First-principles data

With transition-state theory on ωB97M-V//r²SCAN+rVV10, we obtain for the reaction O-H* + Hf(NMe2)4 → O-Hf(NMe2)3* + HNMe2 (Hf(NMe2)4 = tetrakis(dimethylamido)hafnium) at a full inhibitor layer of HCOOH (bound by HCOOH + OH* → CHO2* + H2O; 4.1 per nm²), less one molecule per cell, on amorphous SiO2 with 4.1 OH per nm² (1.45 nm² cell, gas at 10 Pa) (remark: not checked against measurements; from a constrained structure, not a true saddle; one patch of a glass that a learned potential made; the slab has a lower form; with estimated vibrations) a Arrhenius activation energy of the reaction from the adsorbed state (250 °C) of 0.15 eV, a log10 of the rate constant of the reaction from the adsorbed state in s⁻¹ (250 °C) of 11.7, a log10 of the reverse rate constant in s⁻¹ (250 °C) of 0.3 and a log10 of the reaction probability per collision (250 °C) of -0.5.
Calculations on the aqueous cleavage of the Si-O bond of Si((CH2)3NH2)(OH)2-OSiH3 (a cluster model of a low-k film or a silane's monolayer) by water (3 further explicit waters, in pure water, associative path) with r²SCAN-D4/SMD//B3LYP-D4 (remark: this method missed its lab check; the change with temperature is unreliable) yield a log10 of the Eyring rate per bond in s⁻¹ (80 °C, in pure water) of 1.9 and a log10 of the Eyring rate per bond in s⁻¹ (160 °C, in pure water) of 2.3.
With ωB97M-V/SMD//B3LYP-D4 with no outer waters, we obtain for the aqueous conversion of [ReO3Cl(H2O)2] (distorted octahedral, singlet) to [ReO3Cl] (tetrahedral, singlet) (balanced by liquid water) (remark: not checked against measurements) a standard Gibbs energy change at 25 °C of -2.1 kJ/mol.
Calculations on tetragonal BaCu$_6$As$_2$ [P4/mmm, tetragonal] (r2SCAN structure) with HSE06 + Boltzmann transport with a constant mean free path (remark: the same calculation in r2SCAN missed its lab check) yield an ordinary weak-field Hall coefficient at 295 K (negative if electron-like) (field along a) of 6.14 ×10⁻¹⁰ m³/C, an ordinary weak-field Hall coefficient at 295 K (negative if electron-like) (field along c) of -3.51 ×10⁻¹⁰ m³/C and an ordinary weak-field Hall coefficient at 295 K (negative if electron-like) (averaged over directions) of 2.92 ×10⁻¹⁰ m³/C.